DFT results

adsorbed H2O on Ru(10-15) bearing 1.2 preadsorbed 2,3-dimethylbutadiene (dmbd) molecules per nm², 1.69 nm² cell, dmbd: 2,3-dimethylbutadiene by rev-vdW-DF2 -> shortest bond from adsorbate O to surface Ru 2.27 Å, longest O-H bond length within the adsorbate 0.99 Å